Computed values

Crystal & Symmetry & Method & Remark & Result \\
\hline
PrCs$_{2}$Te$_{2}$I & P$\bar{3}$m1 & HSE & 4f levels left out & calculated band gap E$_{g}$ 2.2 eV \\
GaRhYbGe (0 0 1) & Pnma & RPBE & - & DFT (RPBE) adsorption energy for H* -0.08 eV \\
V$_{4}$RhS$_{8}$ & P$\bar{1}$ & HSE & - & calculated direct gap E$_{g}$^dir 1.03 eV \\
La$_{3}$Li$_{2}$C & I4/mmm & r²SCAN & the magnetic order is undecided & magnetic moment per atom 0.2 μB/atom \\
Cu$_{6}$Si & R$\bar{3}$m & r²SCAN & - & E$_{form}$ 0.0 eV per atom \\
SnIn$_{2}$Pd$_{2}$Rh$_{4}$Mn$_{3}$ & Pmmn & r²SCAN & - & magnetic moment per atom 1.2 μB/atom \\
Sn$_{2}$PdSrO$_{6}$ & Cmmm & r2SCAN+rVV10 & - & bulk elastic modulus 174 GPa \\
CuNa$_{15}$Si$_{16}$O$_{16}$N$_{16}$ & P1 & an optimally tuned hybrid with spin-orbit coupling & - & calculated band gap E$_{g}$ 6.7 eV \\